Computed values

HSE06 run on TlScW2O8 [C2/c] finished: calculated bandgap energy = 3.45 eV
r2SCAN+U+rVV10 run on orthorhombic TlMoReO7 [Cmc2_1, orthorhombic], (110) surface plane (remark: perhaps lowered by a distortion) finished: specific surface energy = 0.52 J/m²